Computed values

- Ag$_{2}$CdSiS$_{4}$(010) surface (Pmn2$_{1}$), Ag$_{2}$S$_{2}$ termination above SiS, from the bulk band edges: r²SCAN ionization potential 5.63 eV
- NbVO$_{5}$(101) surface (P4/nmm), O termination above O and O: r²SCAN computed E$_{g}$,surf 2.10 eV
- YTiGe(103) surface (I4/mmm), half a plane of Ti termination above Ge: r²SCAN change in distance of the outermost Ti atoms from the slab midplane on relaxation -0.19 Å
- YNb$_{2}$Al$_{4}$(101) surface (I4/mmm), 2 Al termination above Nb: r²SCAN directionally averaged tensile surface stress 0.5 N/m
- B1 PbSe, Bi on the Pb site (BiPb): r2SCAN+rVV10 with HSE06 band edges (remark: further charges may be stable) (+1/0) charge transition level above the VBM 0.72 eV, (+1/0) charge transition level below the CBM 0.00 eV
- Cu2ZnSnSe3S (P1), Zn vacancy, in the growth that favours it most: r2SCAN with HSE06 band edges formation energy at the VBM for charge state 0 1.80 eV, formation energy at the VBM for charge state -1 1.83 eV, formation energy at the VBM for charge state -2 1.96 eV
- Bi$_{2}$Te$_{3}$ (C2/m), Pb on the Bi site (PbBi), atomic position 4i: 0.23, 0, 0.69: r2SCAN+rVV10 with HSE06 band edges (+1/−1) charge transition level above the VBM 0.33 eV, (+1/−1) charge transition level below the CBM 0.21 eV
- Ba$_{2}$YCu$_{5}$S$_{6}$(100) surface (C2/m), Ba termination above S: r²SCAN change in distance of the outermost Ba atoms from the slab midplane on relaxation -0.75 Å
- TaSiAs (P4/nmm), dilute Hf solute: r²SCAN (remark: it replaces Ta; with a chemical potential of -1.39 eV for the replaced atom) dissolution energy from the elemental solute -2.03 eV
- beta-Si3N4 (P63/m), C on Si's site next to Mg on Si's site: r²SCAN (remark: the host may rearrange around C_Si–Mg_Si(+1)) (+1/0) charge transition level above the VBM 0.01 eV
- Bi2GaO5 (C2/c), (100) surface, ending in O over Bi: r²SCAN directionally averaged tensile surface stress 1.4 N/m
- chalcopyrite BeSnAs$_{2}$, Sn vacancy (VSn), growth conditions most conducive to defect formation: r2SCAN with HSE06 band edges formation energy at the VBM for charge state -2 4.69 eV, formation energy at the VBM for charge state -3 5.79 eV